DFT results

crystal, symmetry, system, method, result
Al2S3Se3Zr2, "Pm, monoclinic", constrained to the Sc2Zr2Se3S3 lattice, r2SCAN, "mean nearest-neighbour distance 2.551 angstrom; ⟨dNN⟩ (Al site, 6-fold coordination) 2.549 angstrom"
As3B2Ga2Sb, "P3m1, trigonal", "+2% equibiaxial strain in (10-10), other strain components zero", r2SCAN, mean nearest-neighbour distance 2.268 angstrom; min. Sb–1NN distance 2.533 angstrom; d_max from Sb to its first coordination shell 2.677 angstrom
AsGaInSb, "Pmmn, orthorhombic", constrained to the InAlAsSb lattice, PBEsol, "mean nearest-neighbour distance 2.819 angstrom; ⟨dNN⟩ (Ga site, 8-fold coordination) 2.945 angstrom"
Pt2S2Se4Ta, "P3m1, trigonal", "ε = +2% along [11-20], all other strain components zero", r2SCAN+D3(BJ), mean nearest-neighbour distance 2.487 angstrom; min. Pt–1NN distance 2.409 angstrom; d_max from Pt to its first coordination shell 2.499 angstrom
Ge2PbSi, "Pmm2, orthorhombic", "+1.5% equibiaxial strain in (001), other strain components zero", r2SCAN, mean nearest-neighbour distance 2.542 angstrom; min. Si–1NN distance 2.485 angstrom; d_max from Si to its first coordination shell 2.673 angstrom
BaLaO6SrTa, "Cm, monoclinic", "ε = +3% along [001], all other strain components zero", HSE06, mean nearest-neighbour distance 2.173 angstrom; min. La–1NN distance 2.384 angstrom; d_max from La to its first coordination shell 2.441 angstrom
Mg2HgSSe2, Cmc21, on the lattice of Cd2HgSSe2, HSE06, "mean nearest-neighbour distance 2.571 angstrom; ⟨dNN⟩ (Mg site, 4-fold coordination) 2.606 angstrom"
CInYb3, "Pm-3m, cubic", "ε = -1.5% along [111], all other strain components zero", r2SCAN, mean nearest-neighbour distance 2.678 angstrom; min. Yb–1NN distance 2.476 angstrom; d_max from Yb to its first coordination shell 2.476 angstrom
CaPb2Te3, "Immm, orthorhombic", constrained to the CaSn2Te3 lattice, r2SCAN, "mean nearest-neighbour distance 3.176 angstrom; ⟨dNN⟩ (Pb site, 6-fold coordination) 3.212 angstrom"
Al2As3Ga4Sb3, "P3m1, trigonal", "+3% equibiaxial strain in (0001), other strain components zero", r2SCAN, mean nearest-neighbour distance 2.559 angstrom; min. Ga–1NN distance 2.471 angstrom; d_max from Ga to its first coordination shell 2.681 angstrom
GeSbGaTe4, -, sheet, r2SCAN, "mean nearest-neighbour distance 2.896 angstrom; thickness t measured between outermost atomic centres 10.44 angstrom; a-axis length 4.175 angstrom; ⟨dNN⟩ (Sb site, 6-fold coordination) 3.067 angstrom"
Al7As4Sb3, "R3, rhombohedral", "ε = +2.4% along [0001], all other strain components zero", HSE06, mean nearest-neighbour distance 2.524 angstrom; min. Sb–1NN distance 2.650 angstrom; d_max from Sb to its first coordination shell 2.689 angstrom
Mg4Sn3, "Immm, orthorhombic", sheared by +3.6% between the [100] and [010] axes, r2SCAN, mean nearest-neighbour distance 3.085 angstrom; min. Mg–1NN distance 3.038 angstrom; d_max from Mg to its first coordination shell 3.341 angstrom
Ga4InNaSe8, "P-42m, tetragonal", constrained to the CuInGa4Se8 lattice, PBEsol, "mean nearest-neighbour distance 2.441 angstrom; ⟨dNN⟩ (Na site, 4-fold coordination) 2.669 angstrom"
NbPt6Ti, "P4/mmm, tetragonal", constrained to the NbCrPt6 lattice, PBEsol, "mean nearest-neighbour distance 2.761 angstrom; ⟨dNN⟩ (Ti site, 12-fold coordination) 2.762 angstrom"
AuCd2Zn3, "R-3m, rhombohedral", "+2% equibiaxial strain in (0001), other strain components zero", r2SCAN, mean nearest-neighbour distance 2.766 angstrom; min. Cd–1NN distance 3.061 angstrom; d_max from Cd to its first coordination shell 3.306 angstrom
Pt4S5Te3, "Pm, monoclinic", sheared by +4.5% between the [100] and [010] axes, r2SCAN+D3(BJ), mean nearest-neighbour distance 2.459 angstrom; min. Te–1NN distance 2.608 angstrom; d_max from Te to its first coordination shell 2.648 angstrom
In2S3Ti, "P21/m, monoclinic", constrained to the In2TiSe3 lattice, r2SCAN+rVV10, mean nearest-neighbour distance 2.567 angstrom; first-shell ⟨d⟩ at the S site 2.484 angstrom
Cd2PbSe2Te, P3m1, on the lattice of Cd2HgSe2Te, r2SCAN, "mean nearest-neighbour distance 2.705 angstrom; ⟨dNN⟩ (Pb site, 4-fold coordination) 2.991 angstrom"
KRhF6, R-3, "+2% biaxial strain in the (10-10) plane, other dimensions held", r2SCAN, mean nearest-neighbour distance 1.991 angstrom; min. K–1NN distance 2.814 angstrom; d_max from K to its first coordination shell 3.006 angstrom
Al2O, I41/amd, on the lattice of Sc2O, r2SCAN, "mean nearest-neighbour distance 2.227 angstrom; ⟨dNN⟩ (Al site, 3-fold coordination) 2.398 angstrom"
AsLa4SnTe2, "P2/m, monoclinic", constrained to the La4GeAsTe2 lattice, r2SCAN, "mean nearest-neighbour distance 3.136 angstrom; ⟨dNN⟩ (Sn site, 6-fold coordination) 3.145 angstrom"
Rh4GaGe3, R3, on the lattice of Fe4GaGe3, PBEsol, "mean nearest-neighbour distance 2.423 angstrom; ⟨dNN⟩ (Rh site, 13-fold coordination) 2.640 angstrom"
Pb2SSe, P3m1, on the lattice of Hg2SSe, r2SCAN, "mean nearest-neighbour distance 2.747 angstrom; ⟨dNN⟩ (Pb site, 4-fold coordination) 2.892 angstrom"